scalar-relativistic LDA predicts that the Zr + Lu system (two neutral atoms in free space) (lowest state found, impact parameter b = 0, vs. Ecm) (remark: not checked against measurements) has an apsis of the collision at 1000 eV of 0.692 Å and an apsis of the collision at 3000 eV of 0.513 Å.
scalar-relativistic CCSD(T) gives the Cl + Pt system (two neutral atoms in free space) (lowest state found, impact parameter b = 0, vs. Ecm) (remark: not checked against measurements; lacks spin-orbit coupling, which matters here) an apsis of the collision at 1 eV of 1.687 Å, an apsis of the collision at 3 eV of 1.626 Å, an apsis of the collision at 10 eV of 1.490 Å, an apsis of the collision at 30 eV of 1.302 Å and an apsis of the collision at 100 eV of 1.059 Å.
scalar-relativistic CCSD(T) predicts that the Be + Os system (two neutral atoms in free space) (lowest state found, impact parameter b = 0, vs. Ecm) (remark: not checked against measurements) has an apsis of the collision at 300 eV of 0.581 Å, an apsis of the collision at 1000 eV of 0.3891 Å and an apsis of the collision at 3000 eV of 0.2492 Å.
scalar-relativistic ωB97M-V gives the Ni + Mo system (two neutral atoms in free space) (lowest state found, impact parameter b = 0, vs. Ecm) (remark: not checked against measurements) an apsis of the collision at 1000 eV of 0.602 Å and an apsis of the collision at 3000 eV of 0.4241 Å.
scalar-relativistic CCSD(T) predicts that the Ti + Se system (two neutral atoms in free space) (lowest state found, impact parameter b = 0, vs. Ecm) (remark: not checked against measurements) has an apsis of the collision at 3000 eV of 0.3774 Å.
scalar-relativistic PBE0 predicts that an isolated pair of neutral Ni and Tc atoms (lowest electronic state found, head-on collision, by centre-of-mass energy) (remark: not checked against measurements) has an apsis of the collision at 1000 eV of 0.602 Å and an apsis of the collision at 3000 eV of 0.4265 Å.
scalar-relativistic LDA predicts that the O + Ar system (two neutral atoms in free space) (lowest state found, impact parameter b = 0, vs. Ecm) (remark: not checked against measurements) has an apsis of the collision at 1000 eV of 0.3428 Å and an apsis of the collision at 3000 eV of 0.2094 Å.
scalar-relativistic LDA predicts that the Ne + Bi system (two neutral atoms in free space) (lowest state found, impact parameter b = 0, vs. Ecm) (remark: not checked against measurements) has an apsis of the collision at 300 eV of 0.773 Å, an apsis of the collision at 1000 eV of 0.542 Å and an apsis of the collision at 3000 eV of 0.3704 Å.
scalar-relativistic Hartree-Fock predicts that an isolated pair of neutral Ca and Rb atoms (lowest electronic state found, head-on collision, by centre-of-mass energy) (remark: not checked against measurements) has an apsis of the collision at 1 eV of 3.183 Å, an apsis of the collision at 3 eV of 2.477 Å, an apsis of the collision at 10 eV of 1.900 Å, an apsis of the collision at 30 eV of 1.498 Å, an apsis of the collision at 100 eV of 1.112 Å and an apsis of the collision at 300 eV of 0.822 Å.
scalar-relativistic LDA gives an isolated pair of neutral Kr and Tc atoms (lowest electronic state found, head-on collision, by centre-of-mass energy) (remark: not checked against measurements) an apsis of the collision at 1000 eV of 0.642 Å and an apsis of the collision at 3000 eV of 0.4616 Å.
scalar-relativistic Hartree-Fock predicts that the Br + Ag system (two neutral atoms in free space) (lowest state found, impact parameter b = 0, vs. Ecm) (remark: not checked against measurements) has an apsis of the collision at 1 eV of 1.933 Å, an apsis of the collision at 3 eV of 1.832 Å, an apsis of the collision at 10 eV of 1.638 Å, an apsis of the collision at 30 eV of 1.405 Å, an apsis of the collision at 100 eV of 1.133 Å and an apsis of the collision at 300 eV of 0.903 Å.
scalar-relativistic ωB97M-V predicts that an isolated pair of neutral Co and Pd atoms (lowest electronic state found, head-on collision, by centre-of-mass energy) (remark: not checked against measurements) has an apsis of the collision at 1000 eV of 0.605 Å and an apsis of the collision at 3000 eV of 0.431 Å.